Computed values

r2SCAN meta-GGA run on strontium ytterbium oxide (Sr3YbO4) in Pm-3m, #221 finished: computed energy band gap = 0.00 eV
r²SCAN+rVV10 run on NaSnP in P3m1 finished: elastic shear modulus = 21 GPa, modulus of elasticity = 52 GPa
r2SCAN meta-GGA run on Sc5Hf2Ta3Os10 in I4/mmm, (105) surface finished: γ_surf = 3.07 J m⁻²
r2SCAN meta-GGA run on CsTa14Si14N35 in P-3, #147 finished: theoretical density = 7.07 g/cm³, energy above the convex hull of competing phases = 57 meV/atom, cohesive energy (E_coh) = 6.63 eV/atom, D(E_F) = 0.23 per eV per atom
r2SCAN meta-GGA run on cesium lanthanum gold arsenide (CsLaAu2As2) in P63/mmc, #194 finished: computed energy band gap = 0.00 eV
r²SCAN+U run on NiGe2F6 in Pa-3, #205 finished: elastic shear modulus = 15 GPa, modulus of elasticity = 34 GPa
r²SCAN+rVV10 run on LiSr3AlAs2Se2 in P2/m finished: computed energy band gap = 1.27 eV
r²SCAN+rVV10 run on Sc5Te4Se4 in P1, #1 finished: E_f = -1.59 eV/atom
PBE0 run on K2DyReO6 in Fm-3m (remark: 4f levels left out) finished: computed energy band gap = 3.63 eV
r2SCAN meta-GGA run on ReCoB in Pnma finished: E_f = -0.22 eV/atom
r2SCAN meta-GGA run on hafnium germanide (Hf5Ge4) in Pnma, #62, (101) surface plane finished: γ_surf = 1.68 J m⁻²
DFT (PBEsol) run on Ta4W4PtC4N3 in P-6m2, #187 finished: E_f = -0.66 eV/atom